PET-MAD-S 1.6 (machine-learned potential) run on Cs3NaMoWO8 (space group P3m1, No. 156), biaxial ε_∥ = +1%, (0001) plane finished: energy difference ΔE with respect to the unstrained lattice = 0.838 meV atom⁻¹, average in-plane normal stress (+ tensile, − compressive) = 0.642 GPa